First-principles data

We ran r2SCAN+rVV10 on Nb3NaSe6 (P6_322, no. 182) and found that its ρ is 5.45 g/cm3, its E_hull (compound itself excluded from the hull) is -3 meV per atom, its cohesion energy is 4.88 eV atom⁻¹ and its N(EF) is 0.42 per eV per atom.
In the lab, VO(OH) (montroseite, Pnma) shows a density of 4 g/cm³. We ran r2SCAN+U+rVV10 on VO(OH) (Pc) and found that its ρ is 4.24 g/cm3 and its E_hull (compound itself excluded from the hull) is 7 meV per atom.